Simulation summary

InSb (indium antimonide), sodium atom occupying an indium lattice site; HSE06 hybrid DFT (remark: a further charge may be stable; a charge may not be stable; this method missed its lab check); lowest stable charge: -2 e
gaseous SnBrI2⁺, singlet, cation of: bromodiiodotin; ωB97X-D3(BJ); Hirshfeld charge on the Sn atom: 0.58 e; Hirshfeld charge on the Br atom: 0.05 e; Hirshfeld charge on each I atom: 0.18 e
gas-phase reaction Ti(tBu)(OMe)3 → TiH(OMe)3 + Me2C=CH2; ωB97M-V//PBE0-D3(BJ) (remark: not checked against measurements); reaction enthalpy at 298 K: 101.9 kJ/mol; Gibbs energy of reaction at 298 K and 1 bar: 51 kJ/mol; Gibbs energy of reaction at 500 K and 1 bar: 14 kJ/mol; Gibbs energy of reaction at 700 K and 1 bar: -22 kJ/mol
unpassivated silicon (100) in the p(2×2) tilted-dimer structure, N atom (bonded to 2 C and Al) of intact adsorbed Al(NMe2)3, θ = 0.85 nm⁻²; HSE06 ΔSCF on r2SCAN+rVV10 geometries (remark: its lab check passed, but had no case like this); core-level N 1s binding energy (from the vacuum level of the adsorbate-free surface, calibrated to one measured line): 403.35 eV
hydroxylated alpha-Al$_2$O$_3$ (0001) surface with 15.3 bridging OH groups per square nanometre, reaction O-H* + AlMe2Cl → O-AlMeCl* + CH4 (first ligand exchange), 1.37 nm² simulation cell; r2SCAN+rVV10; length of the new Al-O bond in the product: 1.74 Å
InGaZnO$_4$ (amorphous, quench rate = 270 K/ps), O atom (neighbours Ga at 1.82 Å (which has 4 O), Ga at 1.87 Å (5 O), In at 2.17 Å (6 O)), defect-free quenched model 2 in its rearranged, lower-energy state, convolved with a 1 eV broadening function, energy axis calibrated on the observed ZnO peak; LAK with a full core hole on r2SCAN geometries (remark: not checked against measurements; a learned potential made the glass); peak cross-section of the O K-edge absorption (the only peak): 1.24 Mb
bixbyite In2O3 in Ia-3, Mg on In's site next to a vacancy of In, charge -1, spin 1/2, on the In site with 6 O at a mean 2.18 Å and the In site with 6 O at a mean 2.19 Å, about C1 symmetry, nucleus: O with 4 In at 2.16 to 2.26 Å, 3.61 Å from the atom with the most spin; HSE06 hybrid DFT; isotropic ¹⁷O hyperfine coupling a: -5.20 MHz; axial ¹⁷O hyperfine coupling b (A∥ = a + 2b): -3.01 MHz; quadrupole coupling eQVzz/h of ¹⁷O: -1.28 MHz; field-gradient asymmetry η: 0.44; net spin on the atom (in its Voronoi cell): 0.016 electrons; net s spin on the atom (in its PAW sphere): 0.001 electrons
monoclinic hafnia, fluorine-vacancy pair (F$_{O}$–V$_{O}$), most stable geometry for each charge state; DD-r2SCAN (remark: the pair may not be bound; not checked against measurements); transition level above valence band (+3/+2): 3.87 eV; pressure coefficient of the transition level's height above the valence band (+3/+2): -11 meV/GPa; pressure coefficient of the transition level's depth below the conduction band (+3/+2): 19 meV/GPa
bare Ru(0001), reaction Hf(NMe2)4 → Hf(NMe2)3* + NMe2* (Hf(NMe2)4 = tetrakis(dimethylamido)hafnium) at a full inhibitor layer of methoxytrimethylsilane (bound by SiMe3(OMe) → SiC4H11O* + ½ H2; 2.5 per nm²), less one molecule per cell,, 1.57 nm² cell; rev-vdW-DF2//r2SCAN+rVV10 (remark: not checked against measurements); reaction energy (from the separated reactants to the adsorbed products): -0.63 eV
bare β-Ga$_2$O$_3$ (010) surface, C atom (in C2H5S; bonded to 2 H, C and S) of reacted EtSH (split into C2H5S (on Ga) and H (on O)), θ = 0.73 nm⁻²; r2SCAN ΔSCF on r2SCAN+rVV10 geometries (remark: not checked against measurements; the surface is metastable, as it has a lower form; other products may be lower); core-level C 1s binding-energy shift (relative to C bonded to 2 H, C and S in gaseous EtSH): -0.57 eV; initial-state part of the C 1s shift (relative to C bonded to 2 H, C and S in gaseous EtSH): 0.83 eV; final-state (screening) part of the C 1s shift (relative to C bonded to 2 H, C and S in gaseous EtSH): -1.40 eV
a-InGaZnO (In:Ga:Zn = 2:3:1), Ga atom (bonded to 4 O; 3.59 Å from the defect) at an O vacancy (charge 0; the missing O was bonded to 1 In and 2 Ga; nearest metals Ga at 1.5 Å, Ga at 1.5 Å, In at 2.3 Å, Ga at 2.7 Å and Ga at 3.5 Å); LAK on r2SCAN geometries (remark: such values missed their lab check; a learned potential made the glass); quadrupole coupling C_Q of ⁷¹Ga: 18.1 MHz
Mo(110) with adsorbed C$_2$H$_2$; rev-vdW-DF2 (remark: this method missed its lab check); adsorption energy (negative if bound): -4.13 eV; formation energy (against CH4(g) and H2(g)): 0.37 eV
D0a Cu$_3$Al, orientation-averaged, single crystal, totally diffuse boundaries (p = 0), setting with a < b; RPBE + a Boltzmann size-effect model (remark: not checked against measurements; its bulk resistivity comes from a calculation that missed its lab check); square-wire resistivity at 295 K (5 nm wide): 20.5 μΩ cm; square-wire resistivity at 295 K (10 nm wide): 12.8 μΩ cm; square-wire resistivity at 295 K (20 nm wide): 8.89 μΩ cm; square-wire resistivity at 295 K (50 nm wide): 6.50 μΩ cm
splitting of chemisorbed CH$_3$N into adsorbed CH$_2$N and a hydrogen adatom on Si-terminated NiSi$_2$(111); harmonic transition-state theory on RPBE//rev-vdW-DF2; log10 of the forward rate constant in s⁻¹ (200 °C): 9.5; log10 of the forward rate constant in s⁻¹ (300 °C): 10.1; log10 of the forward rate constant in s⁻¹ (400 °C): 10.6; log10 of the backward rate constant in s⁻¹ (300 °C, per site at unit coverages): 6.4
wurtzite BaO, stress-free; r2SCAN+rVV10 (remark: not checked against measurements; the wurtzite cell's phonons weren't tested); energy relative to the rock-salt phase: 135.4 meV per formula unit
H2O adsorbed on α-quartz SiO2(10-10) with 7.6 vicinal silanols per nm², adsorbed as the whole molecule, 0.76 per square nanometre; CCSD(T)-corrected RPA+rSE//r2SCAN+rVV10 (remark: this method missed its lab check); adsorption energy (negative if bound): -0.56 eV
gas-phase Co(OH)⁺ production via e⁻ + Co(OH)$_2$ → Co(OH)⁺ + OH + 2e⁻; PBE0-D3(BJ)//ωB97X-D3(BJ) (remark: not checked against measurements); thermochemical threshold energy at 0 K: 12.17 eV
TiNiSi-type LaPtSn, geometry optimized at the r²SCAN level, axis convention b < a < c; PBEsol + Boltzmann transport with a constant mean free path (remark: not checked against measurements); transverse orbital magnetoresistance Δρ/ρ (averaged over three axes, with field times mean free path at 100 T nm): 2.4 %; transverse orbital magnetoresistance Δρ/ρ (averaged over three axes, with field times mean free path at 1000 T nm): 52 %; longitudinal orbital magnetoresistance Δρ/ρ (averaged over three axes, with field times mean free path at 100 T nm): 1.2 %; longitudinal orbital magnetoresistance Δρ/ρ (averaged over three axes, with field times mean free path at 1000 T nm): 22 %
perovskite SrTiO3 with 2 Al for Ti and 1 O vacancy in 4 formula units, lowest arrangement found, stress-free, space group P4/mmm, pseudocubic axes a ≤ b ≤ c; DFT (PBEsol) (remark: not checked against measurements); lattice constant a: 3.810 Å; lattice constant b: 3.810 Å; lattice constant c: 3.889 Å; volume per formula unit: 56.45 Å³; mean bond angle at the anions that join octahedra: 171.7 degrees
gas-phase silylation RhCp(CO)2 + SiH4 → Rh(SiH3)(CO)2 + CpH; transition-state theory with Eckart tunneling on ωB97M-V//ωB97X-D3(BJ) (remark: not checked against measurements; a lower saddle may exist); log10 of the reaction probability per collision (100 °C, high-pressure limit): -23.4; log10 of the reaction probability per collision (200 °C, high-pressure limit): -19.4; log10 of the reaction probability per collision (300 °C, high-pressure limit): -16.7; log10 of the reaction probability per collision (400 °C, high-pressure limit): -14.8
SrPtSi in P2$_1$3, crystal structure from r2SCAN; r2SCAN meta-GGA; ballistic conductance per area (across the (001) plane): 0.174 ×10¹⁵ S/m²; ballistic conductance per area (across the (110) plane): 0.187 ×10¹⁵ S/m²; ballistic conductance per area (across the (111) plane): 0.194 ×10¹⁵ S/m²
a-InGaZnO (In:Ga:Zn = 1:1:2), O atom (bonded to 1 In and 3 Zn; 2.06 Å from the defect) at an O vacancy (charge +2; the missing O was bonded to 2 In and 2 Zn; nearest metals Zn at 1.7 Å, In at 2.6 Å, Ga at 3.0 Å, Zn at 3.1 Å and Zn at 3.2 Å); r2SCAN meta-GGA (remark: not checked against measurements; a learned potential made the glass; includes a lasting rearrangement of the glass; without the cell's charged background, about 0.2 eV higher per unit of positive charge; with the core hole its sign may differ); initial-state O 1s binding-energy shift (relative to its element's mean in the defect-free film): 0.26 eV; initial-state O 1s binding-energy shift (relative to the same atom without the defect): 0.51 eV
a free-standing (001) film of 6 cation layers cut from tetragonal (P42/nmc) Hf0.5Zr0.5O2, indexed on a 3.6 × 3.6 × 5.2 Å cell, Hf and Zr in alternate planes, with 3 H2O taken up on each face per 26 Å² cell; r2SCAN+rVV10 (remark: not checked against measurements; the film left that phase as it relaxed, and what it became depends on the search); mean bond length of O bound to 3 cations (at the surface): 2.13 Å; mean Bader charge of O bound to 3 cations (at the surface): -1.33 e; mean bond length of OH bound to 1 cation (at the surface): 2.13 Å; mean Bader charge of OH bound to 1 cation (at the surface): -0.68 e; mean bond length of OH bound to 2 cations (at the surface): 2.15 Å; mean Bader charge of OH bound to 2 cations (at the surface): -0.67 e
bare TiN(100) surface, surface Ti atom (bonded to 5 N, and to O of the adsorbate; 0.1 Å below the adsorbate-free surface's top heavy atom) beside intact adsorbed H2O2, θ = 0.86 nm⁻²; r2SCAN+rVV10 (remark: at best metastable, as a reacted form is lower); shortest bond length Ti-N: 2.05 Å; longest bond length Ti-N: 2.16 Å; bond length Ti-O (to the adsorbate): 2.26 Å
amorphous In-Ga-Zn oxide (In:Ga:Zn = 1:3:2), O atom (bonded to 2 Ga and 1 Zn; 3.10 Å from the defect) at an O vacancy holding one H (charge -1; as H on metal; the missing O was bonded to 2 Ga and 1 Zn; nearest metals Zn at 1.2 Å, Ga at 1.8 Å, Ga at 2.2 Å, Zn at 3.1 Å and Zn at 3.6 Å); LAK on r2SCAN geometries (remark: such values missed their lab check; a learned potential made the glass; metals trap two of the electrons, and in HSE06 such forms are almost never as stable as charge +1; includes a lasting rearrangement of the glass); quadrupole coupling C_Q of ¹⁷O: 3.68 MHz
yttrium replacing hafnium paired with a vacancy of oxygen at the 180-degree domain wall on (100) in polar orthorhombic (Pca21) HfO$_2$, with the tetragonal pattern reversed and the polar layers in register, charge +1, defect at (0, 0, 0) and (0.25, -0.25, 0.25) of the non-polar parent's cell, 3-fold O site, one defect per 51 Å² of wall; r2SCAN+rVV10 (remark: the defect changes its form as the wall passes); shortest bond of Y (at its best place at the wall): 2.14 Å; Bader charge of Y (at its best place at the wall): 2.23 e; shortest bond of Y (in its preferred domain): 2.10 Å; Bader charge of Y (in its preferred domain): 2.22 e
InAs (indium arsenide), carbon atom occupying an arsenic lattice site, each chemical potential set to the energy per atom of the pure element; rev-vdW-DF2 with HSE06 band edges (remark: not checked against measurements); formation energy with Fermi level in mid gap: 3.00 eV; most stable charge with Fermi level in mid gap: -1 e
a-InGaZnO (In:Ga:Zn = 1:2:1), Ga atom (bonded to 4 O; to 5 O without the defect; 2.27 Å from the defect) at an O vacancy (charge +2; the missing O was bonded to 2 Ga and 1 Zn; nearest metals Zn at 2.2 Å, Ga at 2.3 Å, Ga at 2.3 Å, Ga at 3.0 Å and Ga at 3.2 Å); r2SCAN meta-GGA (remark: such values missed their lab check; a learned potential made the glass); quadrupole coupling C_Q of ⁷¹Ga: 21.2 MHz; field-gradient asymmetry η: 0.41
H atom transfer from adsorbed CH$_3$CH$_2$CH$_2$CH$_2$ to the Al-terminated θ-CuAl$_2$(001) surface, leaving CH$_3$CH$_2$CH$_2$CH*; r2SCAN+rVV10//rev-vdW-DF2 (remark: the same calculation in rev-vdW-DF2 missed its lab check); activation barrier from the adsorbed reactant: 1.42 eV
polar orthorhombic (Pca21) HfO2 with Nd on 6.25% of the cation sites and compensating vacancies on 1.56% of the O sites, (111) film at 0% biaxial strain, one quasi-random Hf30Nd2O63 cell; DFT-LDA (remark: not checked against measurements; 4f levels left out); theoretical band gap (counting any defect levels): 3.38 eV
O vacancy filled by one H in amorphous In-Ga-Zn oxide, In:Ga:Zn atomic ratio 2:1:2; DD-PBE0 (remark: a learned potential made the glass; not checked against measurements; leaves out sites that trap nothing; some of its traps are shallow in r2SCAN, and may ionise in a larger cell); standard deviation over sites of the transition level (+1/-1): 0.18 eV; standard deviation over sites of the transition level (+1/-1, after any downhill hop at each charge): 0.24 eV
hydroxylated MgO(111), with 13.1 bridging OH per nm², band of the bend of OH bonded to three Mg and Mo (the higher in wavenumber of 2 such; one mode per cell) at the reacting site after the step O-H* + MoO2Cl2 → O-MoO2Cl* + HCl, slab model with a cell area of 0.9 nm²; rev-vdW-DF2 (remark: such values missed their lab check in r2SCAN+rVV10; the product may have lower forms); harmonic wavenumber: 830 cm-1